DFT results

We ran r2SCAN meta-GGA on monoclinic Sc$_4$Ni$_3$Ge$_4$ (#12) and found that its total magnetic moment per atom is 0.00 μB per atom. When NaAgZr2F11 (P-1) is calculated with r2SCAN meta-GGA, the ρ$_{calc}$ is 3.87 g/cm3, the decomposition energy ΔE$_d$ (compound minus competing phases) is 26 meV/atom and the E$_{coh}$ is 5.03 eV/atom. We ran HSE06 hybrid DFT on trigonal HfSeS (#156) and found that its calculated energy gap is 1.47 eV. When tetragonal PrPt$_3$Be (#99) is calculated with DFT (PBE) (remark: 4f levels left out), the calculated energy gap is 0.00 eV. We ran r2SCAN meta-GGA on tetragonal CsCu$_2$AsO$_4$ (#140) and found that its ρ$_{calc}$ is 3.97 g/cm3 and its E$_{coh}$ is 4.04 eV/atom. When triclinic Li$_4$OsTaO$_7$ (#1) is calculated with r2SCAN meta-GGA, the formation energy from the elements is -2.20 eV/atom. We ran r2SCAN meta-GGA on monoclinic BiMnSe$_2$I (#12) and found that its total magnetic moment per atom is 0.00 μB per atom. We ran r2SCAN meta-GGA on tetragonal Sr$_2$BiH (#129) and found that its ρ$_{calc}$ is 5.66 g/cm3, its decomposition energy ΔE$_d$ (compound minus competing phases) is -23 meV/atom and its E$_{coh}$ is 3.04 eV/atom. When AlB2-type YbB$_2$ is calculated with r2SCAN meta-GGA, the maximum on-site magnetic moment is 0.39 μB, the magnetic polarization J is 0.00 T, the absolute spin polarisation at the Fermi level is 0.0 % and the FM stabilisation energy against the most favourable competing order is -1 meV per magnetic atom. When monoclinic EuBiO$_4$ (#13) is calculated with r2SCAN+rVV10, the total magnetic moment per atom is 0.00 μB per atom. We ran HSEsol on tetragonal RbTlCl$_2$ (#123) and found that its calculated energy gap is 3.53 eV. We ran r2SCAN+U on orthorhombic BaLu$_2$NiO$_5$ (#62) and found that its ρ$_{calc}$ is 8.82 g/cm3 and its decomposition energy ΔE$_d$ (compound minus competing phases) is 1 meV/atom. We ran HSE06 hybrid DFT on SrAlPbH (P3m1) and found that its average volume per atom is 23.0 Å^3/atom. We ran r2SCAN+rVV10 on PbSnMo2S6 (P1) and found that its total magnetic moment per atom is 0.00 μB per atom. When Fe3Pd (Pm-3n) is calculated with DFT (PBE), the ρ$_{calc}$ is 8.66 g/cm3, the decomposition energy ΔE$_d$ (compound minus competing phases) is 103 meV/atom, the E$_{coh}$ is 4.54 eV/atom and the DOS at E$_F$ is 1.03 per eV per atom. When orthorhombic TiNbAl$_6$ (#65) is calculated with r2SCAN meta-GGA, the formation energy from the elements is -0.45 eV/atom.